Calculated properties

RuOF4 + BH3 → RuH(O)F3 + BH2F (gas-phase ligand exchange) by PW6B95-D3(BJ) on a saddle from the learned potential OrbMol-v2 (remark: not checked against measurements; DFT didn't confirm this saddle) => electronic energy of the singlet transition state relative to the separated reactants -23.8 kJ mol⁻¹
the gas-phase insertion MoO2I2 + SiH2 → MoO2(SiH2I)I by PW6B95-D3(BJ) on a saddle from the learned potential OrbMol-v2 (remark: not checked against measurements; DFT didn't confirm this saddle) => ΔEel(separated reactants → TS) for step 2 of 2 on the singlet potential energy surface -193.1 kJ mol⁻¹
oxygen-transfer redox reaction RuOF4(g) + CO(g) → RuF4(g) + CO2(g) by PW6B95-D3(BJ) on a saddle from the learned potential OrbMol-v2 (remark: not checked against measurements; DFT didn't confirm this saddle) => electronic energy of the singlet transition state relative to the separated reactants 109.0 kJ mol⁻¹, transition-state electronic energy relative to the separated reactants (quintet path) 159.4 kJ/mol
gas-phase silylation Cu(Me-amd) + Si2H6 → Cu(SiH3) + SiH3N(C(CH3)(NCH3))(CH3), Me-amd: N,N'-dimethylacetamidinate by r²SCAN-D4 on a saddle from the learned potential OrbMol-v2 (remark: not checked against measurements; DFT didn't confirm this saddle) => electronic energy of the singlet transition state relative to the separated reactants -102.6 kJ mol⁻¹
gas-phase silylation Pt(MeCp)(CH3)3 + SiH2Cl2 → Pt(SiHCl2)(MeCp)(CH3)2 + CH4 by ωB97M-V on a saddle from the learned potential OrbMol-v2 (remark: not checked against measurements; DFT didn't confirm this saddle) => ΔEel(separated reactants → TS) for step 1 of 2 on the singlet potential energy surface 128.0 kJ mol⁻¹
gas-phase ligand exchange RuCp2 + Al(CH3)3 → Ru(CH3)Cp + Al(CH3)2Cp by PW6B95-D3(BJ) on a saddle from the learned potential OrbMol-v2 (remark: not checked against measurements; DFT didn't confirm this saddle) => ΔEel(separated reactants → TS) for step 1 of 2 on the singlet potential energy surface 127.1 kJ mol⁻¹
IrF6 + BH3 → IrHF5 + BH2F (gas-phase ligand exchange) by r²SCAN-D4 on a saddle from the learned potential OrbMol-v2 (remark: not checked against measurements; DFT didn't confirm this saddle; strong spin-orbit coupling is left out) => transition-state electronic energy relative to the separated reactants (quartet path, step 1 of 2) 28.9 kJ/mol
gas-phase reaction Si(OCH3)3(CH2CH2CH3) + SiH(NH2)3 → SiH(OCH3)2(CH2CH2CH3) + Si(NH2)3(OCH3), second reactant: a molecular model of a hydride on nitride; surface modeled: silicon nitride by PW6B95-D3(BJ) on a saddle from the learned potential OrbMol-v2 (remark: not checked against measurements; DFT didn't confirm this saddle) => electronic energy of the singlet transition state relative to the separated reactants 60.0 kJ mol⁻¹
gas-phase ligand exchange Ru(Me-amd)2(CO)2 + AlH3 → RuH(Me-amd)(CO)2 + AlH2(Me-amd), Me-amd: N,N'-dimethylacetamidinate by ωB97M-V on a saddle from the learned potential OrbMol-v2 (remark: not checked against measurements; DFT didn't confirm this saddle) => ΔEel(separated reactants → TS) for step 2 of 2 on the singlet potential energy surface -212.7 kJ mol⁻¹
gas-phase protolysis CoCp2 + HCl → CoCpCl + CpH by PBE0-D3(BJ) on a saddle from the learned potential OrbMol-v2 (remark: not checked against measurements; DFT didn't confirm this saddle) => transition-state electronic energy relative to the separated reactants (quartet path) 21.6 kJ/mol
addition channel of the gas-phase MoO2Cl2 + CH4 reaction leading to Mo(CH3O)(OH)Cl2 by ωB97M-V on a saddle from the learned potential OrbMol-v2 (remark: not checked against measurements; DFT didn't confirm this saddle) => electronic energy of the singlet transition state relative to the separated reactants 326.5 kJ mol⁻¹
gas-phase oxidative addition Ru(Me-amd)2(CO) + H2 → RuH2(Me-amd)2(CO), Me-amd: N,N'-dimethylacetamidinate by r²SCAN-D4 on a saddle from the learned potential OrbMol-v2 (remark: not checked against measurements; DFT didn't confirm this saddle) => ΔEel(separated reactants → TS) for step 2 of 2 on the singlet potential energy surface 56.4 kJ mol⁻¹